Calculated properties

Compound	Symmetry	Method	Remark	Bulk modulus B0 [GPa]
U2CoPtSn	Pmc21	SevenNet-0 (machine-learned potential)	doubtful: it relaxed to a cell whose proportions differ from the given one's by over 8%	127
Ag8Sn	I4/mmm	SevenNet-l3i5 (machine-learned potential)	-	83